First-principles data

1. amorphous In-Zn oxide (In:Zn = 2:1), O atom (bonded to 2 In and 2 Zn; to 1 In and 3 Zn without the defect; 3.07 Å from the defect) at interstitial H (charge -1; as a hydroxyl; nearest metals Zn at 2.5 Å, Zn at 2.7 Å, In at 2.7 Å, In at 3.0 Å and In at 3.0 Å): r²SCAN (remark: not checked against measurements; a learned potential made the glass; the structure isn't a minimum in HSE06; it may ionize in a larger cell; metals trap two of the electrons, and in HSE06 such forms are almost never as stable as charge +1; includes a lasting rearrangement of the glass; without the cell's charged background, about 0.2 eV higher per unit of positive charge; with the core hole its sign may differ) ΔEB(O 1s, initial state) with respect to the pristine-film O average -0.10 eV, initial-state O 1s core-level binding energy shift relative to the same atom in the defect-free structure -0.05 eV
2. α-Al2O3, Ru interstitial, charge +1, spin 1/2, about Ci symmetry, nucleus: Al with 6 O at 1.82 to 1.99 Å, 3.73 Å from the atom with the most spin, mean of 2 alike: PBEsol on HSE06 geometries ²⁷Al CQ -5.39 MHz, atomic spin population (Voronoi partitioning) 0.005 electrons